First-principles data

gallium aluminum selenide GaAlSe₃ [Cm] / HSE06@PBE / calculated band gap E_g 1.4 eV
gold nickel selenide AuNiSe₂ [Amm2], 1.5 GPa / DFT-PBEsol / volume 20 Å3/atom